With B2GP-PLYP-D3(BJ)//ωB97X-D3(BJ), we obtain for the gas-phase dissociation Sn(OMe)2 → Sn(OMe) + OCH3 (remark: not checked against measurements) a bond dissociation energy D_0 of 3.57 eV.

With vdW-DF2, we obtain for OH(ads) on clean Ir(111) (0.98 intact molecules per nm²) a shortest bond length between an O atom of the adsorbate and an Ir atom of the surface of 2.21 Å.

With r²SCAN+rVV10, we obtain for tetragonal (P42/nmc) ZrO2 with Gd on 3.12% of the cation sites, Sc on 3.12% of the cation sites and compensating vacancies on 1.56% of the O sites (stress-free, one quasi-random Zr30GdScO63 cell) (remark: this method missed its lab check) a relative energy with respect to the ferroelectric Pca2_1 phase of -1.1 meV per formula unit.

With HSE06, we obtain for a carbon interstitial (C_i) in diamond-cubic germanium (space group Fd-3m, cubic) (at the measured lattice, charge +1, C2v symmetry, local vibrational mode: the 2nd highest of 2) a harmonic wavenumber for a supercell of 64 lattice sites with single-k-point sampling of 750 cm^-1.